Calculated properties

Crystal, Space group, Functional, Result
intermetallic CaRhGa5, "P4/mmm, no. 123", r2SCAN, wavelength of the reflectance dip 480 nm; minimum reflectance of the dip 59 %
BaCuTe2S4, "I-42m, no. 121", r2SCAN, unsigned quadrupole coupling constant (QCC) of Cu 8.37 MHz; highest nuclear quadrupole resonance frequency of copper 4.19 MHz; EFG Vzz (Te) -74.3 ×10²¹ V/m²; quadrupole asymmetry parameter for tellurium 0.00; EFG Vzz (S) 15.8 ×10²¹ V/m²; quadrupole asymmetry parameter for sulfur 0.53